DFT results

| formula | space group | case | theory | remark | result |
|---|---|---|---|---|---|
| SnCuO2 | P4mm | sheet, 4 layers | PBE+D3(BJ) | doubtful | cleaving energy 0.43 J m-2 |
| ordered YSc0.5In0.5N2 | #8 | - | DFT (PBE) | - | compression modulus 160 GPa |
| tetragonal Pt2Si | - | substitutional As on the Si site (As_Si), substitution level 1/8 | DFT (PBEsol) | - | density of states N(E) averaged over approximately EF ± 0.4 eV 0.267 states/eV per atom |
| Si2GeC | #115 | - | GFN1-xTB (tight binding) | - | compression modulus 125 GPa |